Simulation summary

compound, space group, system, method, remark, MLIP activation barrier E_a for dissociation of adsorbed H₂ at MLIP-optimized geometries [eV], MLIP transition-state energy for H₂ dissociation on MLIP-relaxed structures [eV], "H₂ dissociation final-state energy E_FS (adjacent fragments, ML potential energies and geometries) [eV]"
Hf2Ge3Sb, Cmcm, (001) surface, "PET-MAD, on structures that it relaxed and DFT didn't", "on (001), nearest to Hf", 0.39, -0.01, -1.13